| compound | case | method | remark | result |
|---|---|---|---|---|
| amorphous SiO₂ with 4.1 OH/nm² | band of the symmetric C-H stretch of CH3 bonded to N (one mode per cell) at the reacting site after the step O-H* + (O)2Hf(NEtMe)2* → (O)3Hf(NEtMe)* + HNEtMe (earlier: Hf(NEtMe)4 binds at O-H and loses NEtMe as HNEtMe, then the grafted group loses NEtMe as HNEtMe to another O-H), 1.5 nm² cell | DFT (PBEsol) | one small patch, and a learned potential made the glass; the product may have lower forms | average length of the stretching bonds 1.108 Å |
| (0001) surface of β-Si₃N₄ bearing 6.0 NH₂ and 6.0 NH per square nanometer | band of the C-C stretch of CH bonded to two C and Ru (mixed with the bend of CH bonded to two C and Ru; the higher in wavenumber of 2 such; 2 modes per cell) at the reacting site after the step N-H* + RuCp2 → N-Ru(C5H5)* + CpH, 1.5 nm² cell | DFT (PBEsol) | the product may have lower forms | average length of the stretching bonds 1.439 Å |
| hydroxylated monoclinic HfO2(-111), with 2.3 terminal OH and 2.3 bridging OH per nm² | band of the Hf-O stretch of OH bonded to Hf (3 modes per cell), 1.3 nm² cell | DFT (PBEsol) | - | average length of the stretching bonds 2.049 Å |
| H-terminated Si(100)-(2×1) (one H per dimer atom) | band of the antisymmetric Ir-O stretch of O bonded to C and Ir (mixed with the C-C stretch of CH3 bonded to C; one mode per cell) at the reacting site after the step Si-H* + Ir(acac)3 → Si-Ir(acac)2* + Hacac, 1.2 nm² cell | r²SCAN+rVV10 | the product may have lower forms | average length of the stretching bonds 2.006 Å; bond-parallel Cartesian force constant k∥ between the two bonded atoms 11.3 eV/Å²; band composition (share of the assigned motion) 47 % |
| amorphous InGaZnO4 with 6.9 OH per nm² | band of the O-H stretch of hydrogen-bonded OH bonded to Ga and In (one mode per cell) at the reacting site after the step O-H* + O-MoO2Cl* → (O)2MoO2* + HCl (earlier: MoO2Cl2 binds at O-H and loses Cl as HCl), 1.2 nm² cell | rev-vdW-DF2 | one small patch, and a learned potential made the glass; the product may have lower forms | average length of the stretching bonds 0.994 Å |
| bare Ru(0001) | band of the symmetric Ru-Si stretch of SiH bonded to three Ru (mixed with the wag of H bonded to Ru and Si; one mode per cell) at the reacting site before the step Cl* + SiH3* → SiH3Cl (earlier: SiH3Cl dissociates at its bond to Cl), 1.0 nm² cell | DFT (PBEsol) | - | average length of the stretching bonds 2.358 Å |
| clean Mo(110) surface | band of the antisymmetric Mo-C stretch of C bonded to three Mo and O (mixed with the skeletal bend at C bonded to three Mo and O; one mode per cell) at the reacting site after the step Ru(dmbd)(CO)3 → Ru(dmbd)(CO)2* + CO* (dmbd = 2,3-dimethylbutadiene), 1.1 nm² cell | DFT (PBEsol) | the product may have lower forms | average length of the stretching bonds 2.304 Å |
| clean Ir(111) surface | band of the symmetric Ir-N stretch of N bonded to two C and two Ir (mixed with the skeletal bend at Si bonded to three C and Ir; one mode per cell) at the reacting site before the step SiMe3* → SiMe2* + Me* (earlier: SiMe3(NMe2) dissociates at its bond to NMe2), 1.0 nm² cell | rev-vdW-DF2 | - | average length of the stretching bonds 2.141 Å |
| clean Rh(111) surface | band of the Mo-Cl stretch of Cl bonded to Mo (one mode per cell) at the reacting site after the step MoO2Cl2 → MoO2Cl* + Cl*, 1.0 nm² cell | r²SCAN+rVV10 | the product may have lower forms | average length of the stretching bonds 2.263 Å; bond-parallel Cartesian force constant k∥ between the two bonded atoms 14.2 eV/Å² |
| β-Ga₂O₃(010) with no adsorbed species | band of the Si-O stretch of O bonded to two Ga and Si (one mode per cell) at the reacting site after the step SiMe3(NMe2) → SiMe3* + NMe2*, 1.4 nm² cell | r²SCAN+rVV10 | the product may have lower forms | average length of the stretching bonds 1.694 Å; bond-parallel Cartesian force constant k∥ between the two bonded atoms 17.4 eV/Å²; band composition (share of the assigned motion) 57 % |
| clean Cu(111) surface | band of the S-C stretch of CH2 bonded to C and S (one mode per cell) at the reacting site after the step EtSH → SEt* + H* (EtSH dissociates at a bond to H), 0.9 nm² cell | DFT (PBEsol) | the product may have lower forms | average length of the stretching bonds 1.851 Å |
| W(110), with half a layer of O in threefold hollows (2×1) | band of the antisymmetric C-H stretch of CH3 bonded to Si (6 modes per cell) at the reacting site after the step SiMe3(NMe2) → SiMe3* + NMe2*, 1.1 nm² cell | DFT (PBEsol) | the product may have lower forms | average length of the stretching bonds 1.103 Å |